diamond-cubic Ge (Fd-3m), Bi on Ge's site next to a vacancy of Ge, at the measured lattice, charge -2, spin 1/2, about Cs symmetry, nucleus: Ge with 4 Ge at 2.45 to 2.48 Å, 4.26 Å from the atom with the most spin, mean of 2 alike / DD-PBE0 on HSE06 geometries (remark: probably depends on the cell's size; sensitive to the k-mesh; the isotropic part lacks core polarization) / isotropic hyperfine coupling A_iso of the ⁷³Ge nucleus: -5.47 MHz / b(⁷³Ge) (hyperfine tensor with A∥ = a + 2b): -1.78 MHz
zincblende Si0.5Ge0.5 (F-43m), Si-site Cd, an ordered alloy, charge -1, spin 1/2, about Cs symmetry, nucleus: Ge with 3 Si at 2.36 to 2.39 Å and 1 Cd at 2.52 Å, 4.14 Å from the atom with the most spin, mean of 2 alike / DD-PBE0 on HSE06 geometries (remark: sensitive to the k-mesh; the isotropic part lacks core polarization) / isotropic hyperfine coupling A_iso of the ⁷³Ge nucleus: -3.16 MHz / b(⁷³Ge) (hyperfine tensor with A∥ = a + 2b): -1.99 MHz